Simulation summary

Zr2P4O11F6 (space group P21/m), scheme: MBD-FI, parts: chains by HSE06 without dispersion (on r²SCAN+rVV10's structures) => interchain E$_{b}$ (HSE06, no vdW) -132 meV/Å
C$_{5}$H$_{4}$ (space group P2$_{1}$/m), scheme: MBD, parts: chains by HSE06 without dispersion (on r²SCAN+rVV10's structures) => interchain E$_{b}$ (HSE06, no vdW) -45 meV/Å